Calculated properties

Crystal; Symmetry; System; Functional; Remark; Result
SrRhAl4Si2; P4/mmm; Hg substituting for Al, 1 in 16; optB88-vdW; -; N(E) within ~0.4 eV of E_F 0.241 states/eV per atom
Zr6AlAs2; P-62m; -; DFT (LDA); -; N(E) within ~0.4 eV of E_F 0.591 states/eV per atom
L12 Fe3Pt; Pm-3m; Sb replacing Pt, sublattice concentration 1/8; DFT-PBEsol; -; "N(E) within ~0.4 eV of E_F 1.227 states/eV per atom; spin polarization ratio near the Fermi energy -22.72 %; maximum spin magnetic moment on a single atom 2.547 μ_B"
Mg3PdGa; Pmmn; -; DFT-HSE06; -; N(E) within ~0.4 eV of E_F 0.309 states/eV per atom
Zr3Nb2Ge3; P6_3/mcm; neutral Nb vacancy, 32-atom supercell; optB88-vdW; -; N(E) within ~0.4 eV of E_F 0.572 states/eV per atom
Ba2V5O9; P4/mmm; P substituting for O (site 4 of 4), 1 in 18; DFT-r2SCAN; -; N(E) within ~0.4 eV of E_F 0.380 states/eV per atom
Co21B6Ge2; Fm-3m; -; TM; -; "N(E) within ~0.4 eV of E_F 0.980 states/eV per atom; spin polarization ratio near the Fermi energy -41.75 %; maximum spin magnetic moment on a single atom 1.775 μ_B"
Ba2LaTi3O9; P2/m; Mo replacing Ti (site 2 of 2), sublattice concentration 1/6; DFT-r2SCAN; -; "N(E) within ~0.4 eV of E_F 0.155 states/eV per atom; spin polarization ratio near the Fermi energy -49.39 %; total spin moment per cell 2 μ_B; maximum spin magnetic moment on a single atom 1.411 μ_B"
Fe5AgGe2; Pn-3m; distant pair; SCAN; -; "N(E) within ~0.4 eV of E_F 0.692 states/eV per atom; spin polarization ratio near the Fermi energy -49.22 %; total spin moment per cell 25.98 μ_B; maximum spin magnetic moment on a single atom 2.789 μ_B"
Y5Ru4Ga; P4/mmm; neutral Y vacancy (14-fold site), 40-atom supercell; r2SCAN+SOC; doubtful: a label or description may not fit the structure that was computed; N(E) within ~0.4 eV of E_F 0.678 states/eV per atom
CaMgYZn; F-43m; -; r2SCAN+SOC; -; N(E) within ~0.4 eV of E_F 0.660 states/eV per atom
CoNi2CuAl4; P4mm; neutral Ni on the Al site (next to 6 Al, 4 Cu and 4 Ni), 32-atom supercell; DFT-r2SCAN; -; "N(E) within ~0.4 eV of E_F 0.396 states/eV per atom; spin polarization ratio near the Fermi energy 4.82 %; maximum spin magnetic moment on a single atom 0.747 μ_B"
CaCuIn; P31m; neutral Cu on the In site, 27-atom supercell; optB88-vdW; -; N(E) within ~0.4 eV of E_F 0.564 states/eV per atom
AuBi2As; R3m; Sn replacing Bi (site 1 of 2), doped with 25% tin; OFR2; -; N(E) within ~0.4 eV of E_F 0.442 states/eV per atom
Sc5S7; C2/m; Se substituting for S (site 4 of 4), 1 in 21; MVS; -; N(E) within ~0.4 eV of E_F 0.240 states/eV per atom
MnCo2Ga4; P4/mmm; -; r2SCAN+rVV10; -; "N(E) within ~0.4 eV of E_F 0.457 states/eV per atom; maximum spin magnetic moment on a single atom 3.321 μ_B"